Computed values

| Compound | System | Method | Remark | Result |
|---|---|---|---|---|
| cubic indium oxide | copper substituting for indium, at the In site with 6 O neighbors (average distance 2.19 Å), spin moment 2 μB in the 0 charge state and 1 μB in the -1 charge state, with the 0 charge state in a metastable structure | DD-r2SCAN | the host also self-traps holes; such values missed their lab check | vertical emission energy for radiative capture of a hole by the defect in charge state -1 0.90 eV; vertical absorption energy for exciting a valence band electron to the defect at charge 0 2.90 eV |
| diffusion of the Al self-interstitial along the Σ7 (321)[-111] symmetric tilt grain boundary in CsCl-type RuAl | - | r2SCAN | not checked against measurements; the defect's lowest form includes an antisite, and might come apart | segregation energy of the defect from the RuAl lattice interior (negative = trapped at the boundary) -3.90 eV |
| amorphous TiO2 surface with an OH density of 4.1 nm⁻² | reaction O-H* + Hf(NMe2)4 → O-Hf(NMe2)3* + HNMe2 (Hf(NMe2)4 = tetrakis(dimethylamido)hafnium) at a full inhibitor layer of bis(dimethylamino)dimethylsilane (bound by SiMe2(NMe2)2 + H* → SiC4H12N* + C2H7N; 2.0 per nm²), less one molecule per cell,, 1.46 nm² supercell, gas pressure 10 Pa | transition-state theory on optB88-vdW//r2SCAN+rVV10 | not checked against measurements; an unconfirmed saddle; one patch of a glass that a learned potential made; with estimated vibrations | Arrhenius parameter E_a for the rate constant from the adsorbed state at 250 °C 0.74 eV; log10 of the first-order rate constant for reaction of the adsorbed species, in s⁻¹, at 250 °C 5.9; base-10 logarithm of the reverse rate coefficient in s⁻¹ at 250 °C 6.1; log10 of the reactive uptake coefficient at 250 °C 0.0 |
| single gas-phase pair of neutral Zn and La atoms | lowest-lying state found, measured from the free-atom dissociation limit | scalar-relativistic ωB97M-V | not checked against measurements | interaction energy ΔE_int at 1.3 Å 49.84 eV; interaction energy ΔE_int at 1.4 Å 33.96 eV; interaction energy ΔE_int at 1.5 Å 23.28 eV; interaction energy ΔE_int at 1.6 Å 16.08 eV; interaction energy ΔE_int at 1.8 Å 7.873 eV; interaction energy ΔE_int at 2 Å 3.840 eV |